Computed values

a 2-atom Nb cluster on β-Si3N4(10-10) with 4.5 NH2 and 4.5 NH per nm² (most stable flat-lying geometry) was studied in r2SCAN+rVV10 (remark: may include a change of the surface itself; the flat form isn't level), where its shortest intracluster Nb–Nb distance equals 2.11 angstrom, its shortest interatomic distance to N in the surface equals 2.33 angstrom, its net Bader charge of the cluster equals 0.21 e, its μ_spin(cluster), Hirshfeld equals 1.7 μ_B and its cluster adhesion energy referenced to the unrelaxed gas-phase cluster in its supported shape (positive means bound) equals 2.31 eV.